Computed values

Zn2SnSiN4 (space group Pc), (110) surface
functional: r2SCAN+rVV10
remark: may be polar
surface energy: 2.0 J m-2

trigonal Sr7Bi16TiO48 (space group P-31m)
functional: DFT-PBEsol
shear modulus: 35 GPa
Young's modulus E: 93 GPa

ilmenite ZnSnO3
functional: a search for surface states (r2SCAN)
theoretical portion of the bandgap spanned by surface states: 0.01 eV
theoretical extent of occupied surface states into the band gap: 0.01 eV
theoretical energy depth to which empty surface states extend into the bandgap: 0.00 eV

tetragonal La5PSe4 (space group I4/mmm)
functional: r2SCAN+rVV10
density: 6.18 g/cm^3
ΔE vs. competing phases: 16 meV/atom
atomization energy per atom: 5.75 eV atom⁻¹
total DOS at the Fermi energy: 0.53 per eV per atom

Ce3Cr2N6 (space group I4/mmm)
functional: DFT-r2SCAN
shear modulus: 102 GPa
Young's modulus E: 258 GPa

La3Ni2Cu3 (space group Cmcm), interstitial B
functional: DFT-r2SCAN
ΔV on adding one B atom: 5.9 Å³
change in total magnetization of the cell upon insertion of one B atom: 0.00 μ_B

orthorhombic Mo2Ni6P3 (space group Pmmn), (010) facet
functional: DFT-r2SCAN
remark: on the Ni side of (010), with the saddle 0.58 eV below the gas
r2SCAN H2(g) dissociative chemisorption barrier: 0 eV

monoclinic CsAu2Bi2 (space group P2_1/m), (111) facet
functional: r2SCAN+rVV10
surface energy: 0.5 J m-2

orthorhombic Cu3VO6 (space group Cmc2_1)
functional: DFT-HSE06
theoretical smallest direct gap: 2.45 eV

orthorhombic Na2SiP2 (space group Ibam)
functional: DFT-r2SCAN
enthalpy of formation: -0.5 eV atom⁻¹

tetragonal Ba3Hf2Se7 (space group I4/mmm)
functional: DFT-r2SCAN
enthalpy of formation: -2.0 eV atom⁻¹

monoclinic ordered CuIn0.5Al0.5SeS (space group C2), (001) facet
functional: DFT-r2SCAN
surface energy: 0.6 J m-2

cubic ordered Sn0.125Ge0.875 (space group P-43m), F_i center
functional: DFT-r2SCAN
E_bind (single F interstitial): 2.06 eV
ΔV on adding one F atom: 4.3 Å³
change in total magnetization of the cell upon insertion of one F atom: 0.00 μ_B

Y3BiO6 (space group R-3), Zr on Y's site
functional: the study of a defect (r2SCAN, against HSE06's band edges)
defect formation energy for a midgap Fermi level, minimized over the allowed atomic chemical potentials: 1.28 eV

orthorhombic Y6InSi2 (space group Immm)
functional: DFT-r2SCAN
shear modulus: 39 GPa
Young's modulus E: 97 GPa

rhombohedral Ra4CoO6 (space group R-3c)
functional: r2SCAN+rVV10
incompressibility: 81 GPa